DFT-HSE06 run on GeSi5C5Sn in P2, neutral vacancy on the carbon sublattice (V(C)) (site 2 of 3), supercell of 24 atoms finished: calculated gap between filled and empty levels = 0.000 eV
TASK run on TiCoCuAl in F-43m, Hf substituting for Ti, 1 in 8 finished: density of states within about 0.4 eV of the Fermi level = 0.673 states/eV per atom